DFT results

Q: What does SOGGA give for CuS₂ (10-10) (No. 166) (d_slab = 8.4 Å) (remark: doubtful: the cells may differ in a second way, such as a distortion that only some of them made, so their differences needn't come from the stated change)?
A: The DOS within ~0.2 eV of E_F is 0.358 states/eV per atom.

Task: estimate the optB88-vdW result for NiNbTi (010) (No. 46) (d_slab = 6.1 Å).
Answer: DOS within ~0.2 eV of E_F 1.214 states/eV per atom

Q: What does BEEF-vdW give for Zn₉Mg₂Ca (100) (No. 12) (d_slab = 8.5 Å)?
A: The DOS within ~0.2 eV of E_F is 0.392 states/eV per atom.

Task: estimate the DFT-r2SCAN result for Ni₂IrSc₄ (0001) (No. 166) (d_slab = 14.4 Å).
Answer: DOS within ~0.2 eV of E_F 0.469 states/eV per atom

Task: estimate the DFT-PBEsol result for RhNb₂ (100) (No. 140) (d_slab = 6.2 Å).
Answer: DOS within ~0.2 eV of E_F 1.379 states/eV per atom

Q: What does DFT-PBEsol give for EuTl3 (Pm-3m)?
A: The DOS within ~0.2 eV of E_F is 0.860 states/eV per atom, the avg. Fermi velocity v_F is 5.174 10⁵ m/s, the spin polarisation near the Fermi level is 34.93 % and the maximum site-projected spin moment is 6.558 μB.

Task: estimate the rev-vdW-DF2 result for CuRh₄Sc₃ (10-10) (No. 166) (d_slab = 5.1 Å).
Answer: DOS within ~0.2 eV of E_F 0.502 states/eV per atom

Q: What does r²SCAN+SOC give for the (110) surface of Hf2MoPd (P4/mmm) (4.7 Å film)?
A: The DOS within ~0.2 eV of E_F is 1.109 states/eV per atom.

Q: What does DFT-PBEsol give for a (0001) film of TaNb2Co9 (about 12 Å thick (on the ordered crystal's own axes))?
A: The DOS within ~0.2 eV of E_F is 0.975 states/eV per atom, the spin polarisation near the Fermi level is -29.98 % and the maximum site-projected spin moment is 1.067 μB.

Task: estimate the GAM result for Ga₂CuAu₃ (001) (No. 59) (d_slab = 10.8 Å).
Answer: DOS within ~0.2 eV of E_F 0.322 states/eV per atom

Task: estimate the DFT-HSE06 result for Cu₂LiSi (110) (No. 225) (d_slab = 4.0 Å) (remark: doubtful).
Answer: DOS within ~0.2 eV of E_F 0.206 states/eV per atom

Task: estimate the DFT-PBEsol result for the (101) surface of NbV4Mn5 (P4/mmm) (11.3 Å film).
Answer: DOS within ~0.2 eV of E_F 0.819 states/eV per atom

Q: What does WC give for Al₅RhIr₄ (110) (No. 123) (d_slab = 8.5 Å)?
A: The DOS within ~0.2 eV of E_F is 0.417 states/eV per atom.

Q: What does HSEsol give for NaCl-type AmP (remark: doubtful: the run may have ended in a false, metastable or unconverged electronic or spin state)?
A: The DOS within ~0.2 eV of E_F is 0.760 states/eV per atom and the spin polarisation near the Fermi level is 95.71 %.

Q: What does r²SCAN+SOC give for CuPdHf (No. 107)?
A: The DOS within ~0.2 eV of E_F is 0.357 states/eV per atom and the avg. Fermi velocity v_F is 5.341 10⁵ m/s.

Q: What does DFT-r2SCAN give for Ga₂Ti₂Mg (No. 127)?
A: The DOS within ~0.2 eV of E_F is 0.573 states/eV per atom.

Task: estimate the optB88-vdW result for ordered RuGe₀.₅Sn₀.₅ (110) (No. 123) (d_slab = 4.4 Å).
Answer: DOS within ~0.2 eV of E_F 1.549 states/eV per atom

Q: What does vdW-DF-C09 give for Zn₂Pd₅Mg (100) (No. 139) (d_slab = 8.2 Å)?
A: The DOS within ~0.2 eV of E_F is 0.258 states/eV per atom.

Q: What does DFT-PBEsol give for InAg₂Au (100) (No. 119) (d_slab = 8.3 Å) (remark: doubtful)?
A: The DOS within ~0.2 eV of E_F is 0.334 states/eV per atom.

Q: What does DFT-r2SCAN give for Al₂Zr₆P (10-10) (No. 189) (d_slab = 6.5 Å)?
A: The DOS within ~0.2 eV of E_F is 1.338 states/eV per atom.

Task: estimate the HSE12s result for CoV₇ (No. 139).
Answer: DOS within ~0.2 eV of E_F 0.686 states/eV per atom

Task: estimate the HISS result for Al₂La₈Ge (001) (No. 12) (d_slab = 20.1 Å).
Answer: DOS within ~0.2 eV of E_F 0.678 states/eV per atom

Q: What does DFT (LDA) give for Heusler GaNi₂V (110) (d_slab = 6.1 Å)?
A: The DOS within ~0.2 eV of E_F is 1.240 states/eV per atom.

Task: estimate the DFT (LDA) result for Zn₂ZrSc (No. 225).
Answer: DOS within ~0.2 eV of E_F 0.948 states/eV per atom, avg. Fermi velocity v_F 2.463 10⁵ m/s, Voigt–Reuss–Hill shear modulus 45.06 GPa, isotropic Young's modulus in the Voigt–Reuss–Hill (VRH) scheme 118.5 GPa, stiffness matrix element C11 133.9 GPa and stiffness matrix element C12 93.11 GPa